{"formula": "CuF₂O₃W", "sg": "P2₁/m, No. 11", "case": "at 8 GPa", "xc": "DFT (r2SCAN)", "largest atomic spin magnetic moment [Bohr magnetons]": 0.742}
{"formula": "C₂H₇N₃Se₂", "sg": "P-1, No. 2", "xc": "DD-r²SCANH", "computed band-gap energy [eV]": 2.69}
{"formula": "La₄O₁₂Ti₃", "sg": "R-3, No. 148", "case": "-3% biaxial (11-20) strain at constant perpendicular cell length", "xc": "DFT (r2SCAN)", "reciprocal of the direction-averaged inverse hole effective mass [m_e]": 1.181, "mean in-plane stress σ∥ (positive = tensile) [GPa]": -13.34}
{"formula": "Cd₄S₄SeZn", "sg": "P1, No. 1", "case": "under uniaxial strain of -0.5% in the [010] direction", "xc": "hybrid DFT (HSE06)", "computed lowest direct bandgap [eV]": 2.119, "E_strain [meV atom⁻¹]": 0.159, "tension-positive uniaxial stress [GPa]": -0.287}
{"formula": "CH₈N₄O₄S", "sg": "P-1, No. 2", "case": "at 1 GPa", "xc": "DD-r²SCANH", "computed lowest direct bandgap [eV]": 9.481}
{"formula": "Ag₂Ga₂MgSr", "sg": "P-3m1, No. 164", "xc": "PET-OMat-S (machine-learned potential)", "remark": "without LO-TO splitting", "highest Γ-point phonon frequency [1/cm]": 201}
{"formula": "U2Ni2In", "sg": "P4/mbm", "xc": "DFT-PBEsol", "density ρ [g/cc]": 12.91, "average nearest-neighbor distance [Å]": 2.737, "lattice parameter a [Å]": 7.447, "lattice constant c [Å]": 3.284, "average distance from the Ni site to its 9 nearest neighbors [Å]": 2.783, "experiment": "a = 7.39, c = 3.576 Å (Mo2FeB2 type, powder, X-ray diffraction)"}
{"formula": "ZrScZn4", "sg": "P63mc", "xc": "DFT-PBEsol", "bulk modulus B0 [GPa]": 105}
{"formula": "NiOF3", "sg": "C2/m", "case": "-0.8% uniaxial strain along [010]", "xc": "r²SCAN+rVV10", "longest F bond length in the first coordination shell [Å]": 2.027, "mean lateral strain ε_lat [%]": 0.267}
{"formula": "Ge₄NiPt₇", "sg": "C2/m, No. 12", "xc": "DFT-PBEsol", "density ρ [g/cc]": 15.98, "average nearest-neighbor distance [Å]": 2.523, "lattice parameter a [Å]": 12.10, "cell parameter along the b axis [Å]": 3.627, "lattice constant c [Å]": 9.677, "∠(a, c) of the conventional cell [degrees]": 123.0}
{"formula": "ScSiS3", "sg": "R-3", "xc": "rev-vdW-DF2", "mean atomic volume [Å3/atom]": 21.1}
{"formula": "InSb₄Te₇", "sg": "P-3m1, No. 164", "case": "ε_biax = -0.8% in the (0001) plane", "xc": "OFR2", "DOS within ~0.4 eV of EF [states/eV per atom]": 0.242}